First-principles data

* Al1 Ru1 Ti2 [Immm]: MACE-MPA-0 (machine-learned potential) compression modulus 157 GPa
* Hg1 Mg4 Se2 Te3 [Imm2]: MACE-MPA-0 (machine-learned potential) compression modulus 39 GPa
* LiCa4Al3N6 [Im-3m]: GGA-PBEsol compression modulus 68 GPa
* As1 Ga4 P2 Sb1 [P-4m2]: GGA-PBEsol compression modulus 71 GPa
* As1 Ba1 Bi1 O6 Sr1 [R3]: PET-OMat-S (machine-learned potential) compression modulus 123 GPa
* As2 C1 Ca1 [R-3m]: PET-MAD-S 1.6 (machine-learned potential) compression modulus 33 GPa
* Ag2 B1 Se4 Tl1 [I-4]: PET-OMAD-S (machine-learned potential) compression modulus 60 GPa
* Ag1 Cu1 Se4 Si1 Zn1 [I-4]: GGA-PBEsol compression modulus 67 GPa